- TlPbGaH6 (P3m1): MS2 calculated Eg (direct) 2.100 eV
- HfSeH2 (Pmn21, #31), under uniaxial strain of +2% in the [100] direction: MVS calculated energy band gap 0.5 eV
- InAlSe2Te (Cm, #8): TM (remark: doubtful: it includes the strain energy of another functional's geometry) enthalpy of formation -0.5 eV atom⁻¹
- HfSn4S6Se4 (P3m1, #156), +0.75% equibiaxial strain in (0001): rVV10 (remark: without LO-TO splitting) maximum zone-center phonon frequency (no LO-TO splitting) 315 cm⁻¹
- ZrFe5 (F-43m): EAM (force field) VRH Poisson's ratio 0.311, longitudinal sound speed in the polycrystalline material 6.308 km s⁻¹, vt (polycrystal) 3.302 km s⁻¹, Debye temperature from elastic constants 471.6 K
- InGaB3As5 (Cm, #8): r²SCAN+D3(BJ)-ATM enthalpy of formation 0.0 eV atom⁻¹
- Cs2RbTlPd2S4 (Cm), +2.25% shear strain between [001] and [010]: r2SCAN energy difference ΔE with respect to the unstrained lattice 1.009 meV atom⁻¹, shearing stress (τ) 0.507 GPa
- VB2 (vanadium diboride) (R-3m, #166), lattice fixed to that of WB2: PBEsol+DMFT highest long-lived on-site d-electron moment in the paramagnetic (PM) phase 0.099 μB, highest instantaneous on-site magnetic moment of the d electrons 1.793 μB, quasiparticle mass renormalization 1.216